Crystal	Case	Theory	Remark	Result
MgO	point defect Ag_Mg, charge +2, spin 1/2, about D4h symmetry	HSE06	-	N↑ − N↓ summed over all Ag atoms 0.31 electrons; N↑ − N↓ summed over all Mg atoms 0.00 electrons; N↑ − N↓ summed over all O atoms 0.69 electrons
gas-phase reaction Pt(C5Me5)Me3 → Pt(C5Me5)Me2 + Me	-	a collision-limit estimate on PBE0-D3(BJ)	not checked against measurements	log10 of an upper bound on the high-pressure rate constant in s⁻¹ at 300 °C 0.1; log10 of an upper bound on the high-pressure rate constant in s⁻¹ at 400 °C 2.9